1. ThRu4P12 [Im-3], holes: HSE06 with spin–orbit coupling maximum S²σ/τ at 300 K 2.0 ×10¹⁰ W/(m K² s), maximum S²σ/τ at 600 K 5.3 ×10¹⁰ W/(m K² s), maximum S²σ/τ at 900 K 9.0 ×10¹⁰ W/(m K² s)